DFT results

Within PBEsol, trigonal Yb2O2Se [#164] is found to have a photon energy at which the absorption coefficient reaches 10 μm⁻¹ of 3.924 eV, a 589 nm reflectivity of 19.56 %, an index of refraction at 589 nm of 2.586, an extinction coefficient κ (λ = 589 nm) of 0.001, an index of refraction at 193 nm of 3.070 and an extinction coefficient κ (λ = 193 nm) of 1.733.

Within evGW0@r2SCAN, monoclinic ordered Ag2Si0.5Ge0.5S3 [#8] is found to have a photon energy at which the absorption coefficient reaches 10 μm⁻¹ of 2.938 eV, a 589 nm reflectivity of 20.47 %, an index of refraction at 589 nm of 2.652, an extinction coefficient κ (λ = 589 nm) of 0.000, an index of refraction at 193 nm of 2.539 and an extinction coefficient κ (λ = 193 nm) of 1.469.

Within r2SCAN, triclinic IrRh3P8 [#1] is found to have a photon energy at which the absorption coefficient reaches 10 μm⁻¹ of 1.507 eV, a 589 nm reflectivity of 45.43 %, an index of refraction at 589 nm of 4.859, an extinction coefficient κ (λ = 589 nm) of 1.134, an index of refraction at 193 nm of 1.842 and an extinction coefficient κ (λ = 193 nm) of 2.342.

Within HSE06, Zn4SSe3 [Cm] is found to have a photon energy at which the absorption coefficient reaches 10 μm⁻¹ of 3.908 eV, a 589 nm reflectivity of 19.90 %, an index of refraction at 589 nm of 2.611, an extinction coefficient κ (λ = 589 nm) of 0.000, an index of refraction at 193 nm of 3.548 and an extinction coefficient κ (λ = 193 nm) of 1.465.

Within HSE06, K4LiAg3Ti2S8 [P1] is found to have a photon energy at which the absorption coefficient reaches 10 μm⁻¹ of 2.901 eV, a 589 nm reflectivity of 18.15 %, an index of refraction at 589 nm of 2.473, an extinction coefficient κ (λ = 589 nm) of 0.158, an index of refraction at 193 nm of 1.929 and an extinction coefficient κ (λ = 193 nm) of 1.049.

orthorhombic In5Sb3S3 [#25] was studied in HSE06, where its photon energy at which the absorption coefficient reaches 10 μm⁻¹ equals 2.264 eV, its 589 nm reflectivity equals 27.97 %, its index of refraction at 589 nm equals 3.204, its extinction coefficient κ (λ = 589 nm) equals 0.344, its index of refraction at 193 nm equals 1.464 and its extinction coefficient κ (λ = 193 nm) equals 2.001.

BaBiO3 [P-1] was studied in r2SCAN, where its photon energy at which the absorption coefficient reaches 10 μm⁻¹ equals 1.214 eV, its 589 nm reflectivity equals 9.067 %, its index of refraction at 589 nm equals 1.595, its extinction coefficient κ (λ = 589 nm) equals 0.531, its index of refraction at 193 nm equals 2.189 and its extinction coefficient κ (λ = 193 nm) equals 0.937.

Within HSE06, CaSnGeP2 [R3m] is found to have a photon energy at which the absorption coefficient reaches 10 μm⁻¹ of 1.100 eV, a 589 nm reflectivity of 44.63 %, an extinction coefficient κ (λ = 589 nm) of 1.659, an index of refraction at 193 nm of 0.615 and an extinction coefficient κ (λ = 193 nm) of 2.430.